Simulation summary

VSn4Te10 [P-3m1] by r2SCAN+D3(BJ) (remark: doubtful: it relaxed to a cell whose proportions differ from the given one's by over 8%) -> electronic density of states near the Fermi level (within about 0.4 eV) 0.516 states/eV per atom, spin polarisation in the vicinity of the Fermi level 26.88 %, max. atomic spin moment m_s 2.047 μ_B
Ba2AuN [R-3m] by DFT-PBEsol (remark: without LO-TO splitting) -> top zone-centre optical mode 336 cm-1
CoPd2Ni9 [I4/mmm], ordered I4/mmm structure with 56% unlike-atom pairs by DFT-r2SCAN -> electronic density of states near the Fermi level (within about 0.4 eV) 1.035 states/eV per atom, spin polarisation in the vicinity of the Fermi level -73.19 %, max. atomic spin moment m_s 1.979 μ_B, E − E(P4/mmm ordering) 5.065 meV per atom
CuInNiSn2 [P3m1] by DFT (LDA) -> theoretical bandgap energy 0.00 eV